Simulation summary

HZO(100) slab (space group Pmmn), 3.6 Å slab; PBE0@PBE; theoretical energy gap 6.2 eV